Crystal	Symmetry	System	Method	Result	expt.
ordered Na$_{0.5}$Li$_{0.5}$NbO$_3$	R3, no. 146	biaxially strained by +1.6% in the (11$\bar{2}$0) plane	PET-OMAD-S+D3(BJ) (machine-learned potential)	energy relative to the unstrained structure 3.861 meV per atom; mean in-plane stress σ$_∥$ (positive = tensile) 3.413 GPa	-
ordered Cd$_{0.5}$Mg$_{0.5}$Te	P3m1, no. 156	biaxially strained by +1.6% in the (0001) plane	GLLB-SC	reciprocal of the direction-averaged inverse hole effective mass 0.335 m₀	-
chalcopyrite ZnSiP$_2$	-	-	DFT (r2SCAN)	theoretical density 3.418 g/cm³; mean distance to the closest neighbouring atom 2.280 Å; a-axis length 5.374 Å; c-axis lattice parameter 10.46 Å; mean distance d$_{avg}$ of the 4 nearest atoms from the Si site 2.253 Å	density = 3.39 g/cm³ (X-ray), a = 5.4, c = 10.441 Å (chalcopyrite, 298 K)
FeMnNi	Fmm2	+2% uniaxial strain along [100]	DFT (PBE)	a-axis length 3.566 Å; lattice parameter b 3.558 Å; c-axis lattice parameter 10.52 Å; theoretical density 8.432 g/cm³; mean distance to the closest neighbouring atom 2.480 Å; minimum first-shell distance around Fe 2.465 Å	-